DFT-r2SCAN predicts that Hf₄Cu₂O (space group Fd3̄m, cubic) has an electrons per atom (filled shells, Hf 5d) of 3.1, a band centre from the Fermi level (filled shells, Hf 5d) of -2.14 eV, an electrons per atom (filled shells, Cu 3d) of 9.6, a band centre from the Fermi level (filled shells, Cu 3d) of -3.60 eV, an electrons per atom (filled shells, O 2p) of 4.8 and a band centre from the Fermi level (filled shells, O 2p) of -7.70 eV.